Simulation summary

Crystal	System	Theory	Remark	Relaxation volume in charge state 0 [Å³]	Slope of the defect formation energy versus biaxial strain in the (001) plane (tensile positive) for charge state 0 [meV/%]	Strain sensitivity of the defect formation energy under [100] uniaxial tensile stress, signed minimum over orientations (q = 0) [meV/%]	Strain derivative of the defect formation energy for uniaxial stress along [100] (tensile strain positive), charge state 0, maximum over defect orientations [meV/%]
zincite (ZnO)	complex formed by a silver substitutional on zinc and lithium in an interstitial position (Ag_Zn–Liᵢ), in its lowest form at each charge	DFT-HSE06	not checked against measurements	12.0	-92	-32	-23